First-principles data

- Yb2InSn2 (P4bm): r2SCAN B_0 48 GPa
- KPH2S4 (Fdd2): r2SCAN+rVV10 B_0 14 GPa
- monoclinic Na₃InP₂ (P2₁/c, #14): r2SCAN B_0 38 GPa
- monoclinic CsNbB₂O₆ (Cm, #8): r2SCAN B_0 86 GPa
- trigonal Yb₂OF₂ (P3̄m1, #164): r2SCAN B_0 96 GPa
- α-boron trioxide: r2SCAN B_0 52 GPa; vs observed: B2O3 (amorphous): bulk modulus 12.1 GPa (293 K)
- GaAs (gallium(III) arsenide): r2SCAN B_0 72 GPa; vs observed: bulk modulus 75 GPa (cubic)
- triclinic Ga₂SnSiS₆ (P1, #1): r2SCAN+rVV10 B_0 28 GPa